{"formula": "amorphous SiO2 with 4.1 OH per nm²", "case": "RuO4 adsorbed on a full inhibitor layer of benzotriazole (bound by benzotriazole + OH* → C6H4N3* + H2O; 2.1 per nm²), less one molecule per cell,, 1.45 nm² cell", "xc": "rev-vdW-DF2//r2SCAN+rVV10", "remark": "not checked against measurements; one patch of a glass that a learned potential made; the reference layer relaxed to a lower form; the slab has a lower form", "non-dissociative adsorption energy (negative if bound) [eV]": -0.39}